crystal & method & remark & saddle-point energy for passage through the sheet, referenced to the gas phase [eV] & physisorption binding energy Eb (negative for a bound state) [eV] & through-plane migration barrier (physisorbed state → TS) [eV] \\
\hline
one O2 molecule on free-standing graphene with a six-atom hole (one ring) whose 6 rim atoms are replaced by N & r2SCAN+rVV10 & r2SCAN+rVV10 missed its lab check on the few such cases measured & 0.045 & -0.153 & 0.198 \\